Simulation summary

| Formula | Symmetry | Case | Functional | Remark | Result | experimental value |
|---|---|---|---|---|---|---|
| tetragonal K2TeBr4 | I4/mmm | - | PET-MAD-S 1.6 (machine-learned potential) | - | volume 36.1 Å³/atom | - |
| tetragonal ordered Ga0.6Al0.4As | I-4m2 | (100) slab, 8.0 Å thick film | HSE06 | - | calculated band gap 1.74 eV | Ga0.6Al0.4As (alloy, F-43m): band gap 1.92 eV (film, 296 K, band-edge photoluminescence peak energy, composition by AES) |
| CdPSe2S | - | bromine substitutional on selenium (BrSe) in a sheet, substituted fraction x = 1/12 | r2SCAN+rVV10+SOC | doubtful: it includes the strain energy of another functional's geometry | substitution energy 0.29 eV | - |
| monoclinic Ni3Cu4 | C2/m | (100) slab, 16.1 Å thick film | PBEsol | - | density of states within about 0.2 eV of the Fermi level 0.981 states/eV per atom; spin polarisation near the Fermi level -32.33 %; largest spin moment on one atom 0.503 μB | - |
| orthorhombic ZrPtPd2 | Cmcm | (001) slab, 6.9 Å thick film | HSE06 | doubtful | work function 4.86 eV | - |
| monoclinic Sn3GeCSi7 | Cm | - | PET-OMat-S (machine-learned potential) | - | formation energy 0.24 eV/atom | - |
| triclinic Ag3SbF12 | P-1 | neutral fluorine-site vacancy (VF) (site 1 of 6), pure-element reservoirs, 32-atom supercell | PBEsol | - | formation energy 1.68 eV | - |
| SrAg2InGa | Imm2 | - | vdW-DF-C09 | - | density of states within about 0.2 eV of the Fermi level 0.469 states/eV per atom | - |
| tetragonal Re2WNi12 | I4/m | - | HISS+SOC | doubtful: it includes the strain energy of another functional's geometry | energy of mixing from ReNi4 and WNi4 in the I4/m structure -1.422 meV/atom | - |
| tetragonal Ba2Pd4AuSn3 | P-4m2 | silicon substitutional on tin (SiSn) (5-fold site), with 8.33% silicon | HISS | - | density of states within about 0.4 eV of the Fermi level 0.392 states/eV per atom | - |
| Ta4Au | - | slab cut parallel to the (001) plane, parent-cubic {110} orientation, thickness of about 11 Å, with replacement of the outermost tantalum by vanadium | PBEsol | - | work function 4.42 eV | - |
| rhombohedral Ti2Nb2C3N | R-3m | (11-20) slab, 7.7 Å thick film | r2SCAN+SOC | doubtful: it includes the strain energy of another functional's geometry | surface energy 3.26 J/m2 | - |
| K2CdSiTe4 | - | slab cut parallel to the (100) plane, thickness ≈ 13 Å, indices referred to the ordered cell, S substituted for the outermost Te | PBEsol | - | mean distance to the nearest neighbour 2.704 Å; height between the outermost atoms 10.54 Å; distance from a replaced site to the nearest atom of the rest of the film 2.145 Å | - |
| tetragonal BaIrPdIn2 | P4/nmm | neutral antisite indium on the iridium sublattice (InIr), supercell size: 30 atoms | r2SCAN+rVV10 | - | density of states within about 0.4 eV of the Fermi level 0.535 states/eV per atom | - |
| rhombohedral Ag2CrBr6 | R-3 | nanosheet, 1L | HSE06 | doubtful: this k-mesh is coarse for a metal | work function 6.88 eV | - |
| Cs2RhF4Cl2 | I4/mmm | (100) surface, 3.5 Å film | HSE03 | - | electron affinity 5.18 eV | - |
| tetragonal Au4Cu | I4/mmm | (101) slab, 5.7 Å thick film | SOGGA | - | work function 5.07 eV | - |
| Ta3W2Ru | P4/mmm | - | PBEsol | - | bulk modulus 269 GPa | - |
| Hf2ZnSi | - | (010) film, about 9 Å thick (on the ordered crystal's own axes), with Hg for the outermost Zn | r²SCAN | - | work function 4.29 eV | - |
| tetragonal CoPtNi3 | I4mm | (110) slab, 5.5 Å thick film | HISS | - | net magnetic moment 1.06 μB/atom | - |
| Rb2Si2Se5 | C2/c | neutral Se vacancy (site 3 of 6), 36-atom cell, from the pure elements | LDA | doubtful: it includes the strain energy of another functional's geometry | formation energy 1.53 eV | - |
| tetragonal CaNb2Ru3 | P4/mmm | iridium substitutional on ruthenium (IrRu) (14-fold site), substituted fraction x = 1/12 | r²SCAN | - | substitution energy 0.00 eV | - |
| tetragonal CaTi2Ga4 | I4/mmm | (100) slab, 10.2 Å thick film | LDA | - | work function 4.61 eV | - |
| MgGa2GeN4 | I-42m | - | r²SCAN | - | hole mass (harmonic mean over directions) 0.559 m_e | - |
| cubic K2GeF6 | - | - | LDA | - | calculated band gap 6.08 eV | - |
| tetragonal Ba3Ni2O6 | I4/mmm | (101) slab, 7.6 Å thick film | r²SCAN | - | electron affinity 4.23 eV | - |
| trigonal InCdTiCl6 | P312 | (11-20) slab, 13.2 Å thick film | HSE06 | - | surface energy 0.11 J/m2 | - |
| rhombohedral AuCuSn2 | R-3 | - | r²SCAN | - | density of states within about 0.4 eV of the Fermi level 0.325 states/eV per atom | - |
| orthorhombic Cu4Zn2SiGeS4Te4 | Amm2 | - | r²SCAN | - | reflectance at 589 nm 28.65 %; refractive index at 589 nm 3.184; extinction coefficient at 589 nm 0.586; refractive index at 193 nm 2.152; extinction coefficient at 193 nm 1.915 | - |
| Sr2PtSn6 | P-3m1 | (0001) surface, 12.0 Å film | HSE06 | doubtful: the cells may differ in a second way, such as a distortion that only some of them made, so their differences needn't come from the stated change | work function 4.32 eV | - |
| hexagonal delafossite ScCuO2 | - | tungsten substitutional on scandium (WSc), with 12.5% tungsten | TASK | - | net spin moment of the cell 3 μB; largest spin moment on one atom 2.316 μB | - |
| tetragonal YRu4P2 | P42/mnm | (001) slab, 3.7 Å thick film | HSE12s | - | calculated band gap 0.00 eV | - |